Calculated properties

| Compound | Symmetry | Case | Method | Remark | Result |
|---|---|---|---|---|---|
| Li2InScSSe3 | P1 | on the lattice of Li2InAlSSe3 | MS2 | - | calculated lowest direct band-gap energy E_dir 3.068 eV |
| AlInSc3N5 | R3m | (10-10) in-plane biaxial strain of -1.5% | DFT-PBEsol | - | calculated lowest direct band-gap energy E_dir 1.498 eV |
| LiNbFeSn | F-43m | +1% biaxial strain in the (001) plane | WC | - | calculated lowest direct band-gap energy E_dir 1.207 eV |
| NaHSe (sodium hydroselenide) | P21/m | +1.5% [001]/[010] shear strain | HISS | - | calculated lowest direct band-gap energy E_dir 4.009 eV; orientationally averaged effective hole mass (harmonic average) 0.723 m_0; energy difference ΔE with respect to the unstrained lattice 0.083 meV/atom; tangential stress 0.092 GPa |
| Sr2Te3 | P-1 | - | optB88-vdW | - | calculated lowest direct band-gap energy E_dir 0.727 eV |
| AgCaTeF | P4/nmm | +1% strain applied along the [001] axis | DFT-HSE06 | - | calculated lowest direct band-gap energy E_dir 2.136 eV; energy difference ΔE with respect to the unstrained lattice 0.265 meV/atom; axial stress under uniaxial loading (tensile positive) 0.513 GPa |
| InAlGa4N6 | Cmmm | - | DFT-PBEsol | doubtful: the gap is so narrow that the bands may be crossed or inverted | calculated lowest direct band-gap energy E_dir 1.360 eV |
| Al2In2Se3Te | Pm | - | HSE06+D3(BJ) | - | calculated lowest direct band-gap energy E_dir 1.550 eV |